Calculations on intermetallic V4Co3Ni5Sn4 [P-43m] with MACE-MPA-0 (machine-learned potential) yield an ω_max(Γ) of the simulation cell of 225.4 1/cm.

With GGA-PBE, we obtain for matlockite-type SrFCl [P4/nmm] an ω_max(Γ) of the simulation cell of 312.3 1/cm.

Calculations on Cs2PbGeI4Br2 [I4/mmm] with GGA-PBEsol yield an ω_max(Γ) of the simulation cell of 151.6 1/cm.

With MACE-MPA-0 (machine-learned potential), we obtain for Li4SO3 [P3m1] an ω_max(Γ) of the simulation cell of 739.8 1/cm.

Calculations on M'-lutetium tantalate with GGA-PBEsol yield an ω_max(Γ) of the simulation cell of 810.4 1/cm.

With GGA-PBEsol, we obtain for the calcium osmium hydride Ca2OsH6 [Fm-3m] an ω_max(Γ) of the simulation cell of 1930 1/cm.

With GFN1-xTB (tight binding), we obtain for ZrGeSi4N8 [Pm] an ω_max(Γ) of the simulation cell of 977.6 1/cm.

With r²SCAN, we obtain for a nanosheet of ordered GaTe0.5S0.5 an ω_max(Γ) of the simulation cell of 311.1 1/cm.

With PW91, we obtain for CsKY2Cd2N4 [I-42m] an ω_max(Γ) of the simulation cell of 516.3 1/cm and a formation energy referenced to the P-4m2 phases of CsYCdN2 and KYCdN2 of 4.423 meV atom⁻¹.

Calculations on Ti2SiO6 [C2] with GGA-PBE yield an ω_max(Γ) of the simulation cell of 1029 1/cm and a formation energy referenced to the P3221 phases of SiO2 and TiO2 of 2.820 meV atom⁻¹.

With r²SCAN, we obtain for diamond-cubic germanium [Fd-3m] an ω_max(Γ) of the simulation cell of 300.6 1/cm.

With PET-OMat-S+D3(BJ) (machine-learned potential), we obtain for Cd4Te3Se [P-43m] an ω_max(Γ) of the simulation cell of 166.7 1/cm and a formation energy referenced to the F-43m phases of CdTe and CdSe of 7.918 meV atom⁻¹.

Calculations on Mg3ZnSnSiO8 [R3m] with r2SCAN+D3(BJ)-ATM yield an ω_max(Γ) of the simulation cell of 805.9 1/cm and a formation energy referenced to the F-43m phases of Mg4SnSiO8 and Zn4SnSiO8 of -2.445 meV atom⁻¹.

Calculations on AlSe [C2/m] with rVV10 yield an ω_max(Γ) of the simulation cell of 443.6 1/cm.

With GGA-PBE, we obtain for the beryllium zinc sulfide BeZnS2 [P-4m2] an ω_max(Γ) of the simulation cell of 549.8 1/cm and a formation energy referenced to the F-43m phases of BeS and ZnS of 35.86 meV atom⁻¹.

Calculations on Li2CuMoWO8 [P1] with r²SCAN yield an ω_max(Γ) of the simulation cell of 897.3 1/cm, a largest single-site spin moment (m_max) of 0.680 Bohr magnetons and a formation energy referenced to the P-1 phases of Li2CuW2O8 and Li2CuMo2O8 of 0.791 meV atom⁻¹.

Calculations on Ca6SnGeO2 [Fm-3m] with GGA-PBEsol yield an ω_max(Γ) of the simulation cell of 368.5 1/cm and a formation energy referenced to the Pm-3m phases of Ca3SnO and Ca3GeO of 4.449 meV atom⁻¹.

Calculations on ordered Mg0.5Zn0.5O [P-4m2] with PBEsol+U yield an ω_max(Γ) of the simulation cell of 537.9 1/cm and a formation energy referenced to the F-43m phases of ZnO and MgO of -13.66 meV atom⁻¹.

Calculations on Ge5Sn2C5 [Pm] with PET-OMat-S (machine-learned potential) yield an ω_max(Γ) of the simulation cell of 1145 1/cm.

Calculations on potassium bifluoride (KHF2) [I4/mcm] with LDA yield an ω_max(Γ) of the simulation cell of 1752 1/cm.

Calculations on Li4SeS [P4/mmm] with GGA-PBE yield an ω_max(Γ) of the simulation cell of 482.9 1/cm and a formation energy referenced to the Fm-3m phases of Li2S and Li2Se of 6.757 meV atom⁻¹.

Calculations on ScGaO3 [R-3] with GGA-PBEsol yield an ω_max(Γ) of the simulation cell of 657.8 1/cm.

Calculations on AlB2N3 [Cmc21] with GGA-PBEsol yield an ω_max(Γ) of the simulation cell of 996.1 1/cm and a formation energy referenced to the P63mc phases of AlN and BN of 150.2 meV atom⁻¹.

With rev-vdW-DF2, we obtain for magnesium oxide (MgO) [P4/mmm] an ω_max(Γ) of the simulation cell of 650.2 1/cm.

With PET-OMAD-S+D3(BJ) (machine-learned potential), we obtain for ordered AlP0.5Sb0.5 [Pmn21] an ω_max(Γ) of the simulation cell of 426.8 1/cm.

With r2SCAN+D3(BJ)-ATM, we obtain for ordered Sn0.5Ge0.5S2 [I41/a] an ω_max(Γ) of the simulation cell of 431.8 1/cm and a formation energy referenced to the P42/nmc phases of GeS2 and SnS2 of -3.361 meV atom⁻¹.

With GGA-PBEsol, we obtain for potassium tetrachloropalladate(II) (K2PdCl4) [P4/mmm] an ω_max(Γ) of the simulation cell of 335.8 1/cm.

With MACE-MPA-0 (machine-learned potential), we obtain for KLiBi2O6 [R32] an ω_max(Γ) of the simulation cell of 643.9 1/cm.

Calculations on TiSiO4 [I41md] with rigid-ion Morse (force field) yield an ω_max(Γ) of the simulation cell of 982.6 1/cm.

With GGA-PBEsol, we obtain for GaAlAsP [P3m1] an ω_max(Γ) of the simulation cell of 417.2 1/cm.

Calculations on NaLiTaVO6 [R3] with LDA yield an ω_max(Γ) of the simulation cell of 922.4 1/cm, a formation energy referenced to the R3 phases of Li2TaVO6 and Na2TaVO6 of 16.19 meV atom⁻¹ and a hole effective mass m_h* harmonically averaged over directions of 2.777 m₀.

Calculations on the calcium cadmium bismuth oxide CaCdBi4O12 [Pm] with MACE-MPA-0 (machine-learned potential) yield an ω_max(Γ) of the simulation cell of 669.0 1/cm.